Compound	System	Method	DOS within ~0.4 eV of E<sub>F</sub> [states/eV per atom]
Ge18S18AsSe17	sheet	DFT (LDA)	0.239